Computed values

Compound & Space group & Case & Method & Mean distance from S to 2 O neighbours (for the defect's S) [Å] \\
\hline
monoclinic hafnium dioxide & P2$_{1}$/c & Sn–S defect pair (Sn$_\text{Hf}$–S$_\text{O}$), charge state +4, 3-fold coordinated O site, C1 symmetry & HSE06 at r²SCAN's lattice & 1.554 \\